formula & space group & case & functional & remark & result \\
\hline
BaAl2O(BO3)2 & R32 & holes in the valence band & HSE06 + SOC & The holes are so heavy that they may hop rather than move in bands, which the calculation assumes & Seebeck coefficient at 600 K (doping 1e+18 per cm³) 836 μV/K; Seebeck coefficient at 600 K (doping 1e+19 per cm³) 637 μV/K; Seebeck coefficient at 600 K (doping 1e+20 per cm³) 438 μV/K; Seebeck coefficient at 600 K (doping 1e+21 per cm³) 238 μV/K \\
Sr3TeS2 & Immm & Gd on Sr's site, site 4i at 0 0 0.32 & r²SCAN+rVV10 with HSE06 band edges & further charges may be stable & unpaired electrons outside 4f shells (charge +1) 0.00; unpaired electrons outside 4f shells (charge 0) 1 \\
NaSn2(PO4)3 & R-3c & Cr on Sn's site, in the growth that favours it most & r²SCAN with HSE06 band edges & - & formation energy with Fermi level in mid gap 0.39 eV \\
Y2IrPtIn4 & Amm2 & - & DFT (r2SCAN) & - & field gradient Vzz (Ir) 6.82 ×10²¹ V/m²; field gradient's asymmetry (Ir) 0.87; quadrupole coupling size (Ir) 135 MHz; highest NQR line (Ir) 75.3 MHz; field gradient Vzz (Pt) 8.34 ×10²¹ V/m²; field gradient's asymmetry (Pt) 0.35 \\